DFT results

Compound & Symmetry & Case & Functional & Result \\
\hline
trivanadium tetrasulfide & C2/m & non-spin-polarized & PBE & mean density of states in a window of roughly ±0.4 eV centred on EF 0.847 states/eV per atom; energy difference E − EFM (reference initialized as FM) 79.77 meV per V atom \\
Ag₄COTe₆ & P-62m & - & PBE & mean density of states in a window of roughly ±0.4 eV centred on EF 0.492 states/eV per atom \\
Ta3VO8 & P2/m & -1% biaxial strain in the (001) plane & PBE & mean density of states in a window of roughly ±0.4 eV centred on EF 0.415 states/eV per atom; spin polarisation near the Fermi level 34.84 %; largest single-site spin moment (m_max) 1.984 μB; mean in-plane stress (negative in compression) -2.380 GPa \\
molybdenum dioxide & Pbcn & under 5 GPa pressure & PBE & mean density of states in a window of roughly ±0.4 eV centred on EF 0.379 states/eV per atom; H − H_rutile -156.2 meV per atom \\
CuO & Cmce & - & r2SCAN+rVV10 & mean density of states in a window of roughly ±0.4 eV centred on EF 0.659 states/eV per atom \\
AlAs₂B & P3m1 & - & optB88-vdW & mean density of states in a window of roughly ±0.4 eV centred on EF 0.288 states/eV per atom \\
ordered TiNbSi₁.₂₅Ge₀.₇₅ & Pm & - & revTPSS & mean density of states in a window of roughly ±0.4 eV centred on EF 0.534 states/eV per atom \\
thallium nickelate & R3c & - & PBE & mean density of states in a window of roughly ±0.4 eV centred on EF 0.377 states/eV per atom; spin polarisation near the Fermi level -3.75 %; largest single-site spin moment (m_max) 0.398 μB \\
Ge3Si2C7 & Cm & -1.2% biaxial strain in the (100) plane & GFN1-xTB (tight binding) & mean density of states in a window of roughly ±0.4 eV centred on EF 0.183 states/eV per atom \\
Cu₇In₄Ni & P-3m1 & under 4 GPa pressure & LDA & mean density of states in a window of roughly ±0.4 eV centred on EF 0.258 states/eV per atom \\
tungsten trisulfide & P6/mmm & under 2 GPa pressure & PBEsol & mean density of states in a window of roughly ±0.4 eV centred on EF 0.522 states/eV per atom \\
CoFe₂Pd & Amm2 & lattice parameters set to Fe₂CoNi values & LDA & mean density of states in a window of roughly ±0.4 eV centred on EF 1.163 states/eV per atom; spin polarisation near the Fermi level -17.35 %; largest single-site spin moment (m_max) 2.537 μB \\